* Ge3Si2 [I41/amd], (001) surface, 20.9 Å film, hydrogen-capped: optPBE-vdW calculated direct band gap 0.768 eV
* (11-20) trigonal SrIrGaO6 surface [P312, no. 149], 5.1 Å film: DFT-LDA calculated direct band gap 0.816 eV
* (010) monoclinic Zn3SSe2 surface [Cc, no. 9], 5.9 Å film: HISS calculated direct band gap 3.472 eV
* (100) tetragonal FrLiZnPo2 surface [I-4m2, no. 119], 9.1 Å film: HSE calculated direct band gap 1.548 eV